1. monoclinic ZrO2 (P21/c) alloyed with Sn at 18.8% of the metal sites, stress-free, one quasi-random Zr26Sn6O64 cell: r2SCAN+rVV10 (remark: not checked against measurements) Hill bulk modulus 204 GPa, Hill shear modulus 77 GPa
2. Gd,Ti-codoped m-HfO2 (P21/c), 6.25% Gd and 3.12% Ti per cation site, compensating V_O on 1.56% of O sites, stress-free, one quasi-random Hf29Gd2TiO63 cell: r2SCAN+rVV10 (remark: not checked against measurements) Hill bulk modulus 188 GPa, Hill shear modulus 97 GPa